* GeLi2S4Zn (Fmm2, No. 42): PBEsol+D3 (remark: doubtful: it includes the strain energy of another functional's geometry) total energy with respect to the I-4-ordered phase 18.52 meV/atom
* LuMnRh2 (Pmmm, No. 47): DFT-r2SCAN density of states within about 0.4 eV of the Fermi energy 0.431 states/eV per atom, max. atomic spin moment ms 4.060 μB